Computed values

Crystal  Case  Theory  Remark  E(+2/+1) − EV in terms of the 4H-SiC valence band edge [eV]  E(0/-1) − EV in terms of the 4H-SiC valence band edge [eV]  E(0/-2) − EV in terms of the 4H-SiC valence band edge [eV]  E(-1/-2) − EV in terms of the 4H-SiC valence band edge [eV]
near-interface N_Si at a Si dangling-bond site (C_3 back-bonds) in the SiO₂ on 4H-SiC(11-20) system  site 0.8 Å into 4H-SiC from slab interface 2  HSE06 hybrid DFT  one site in one model; one charge is only metastable; this method missed its lab check  -0.11  3.38  3.31  3.25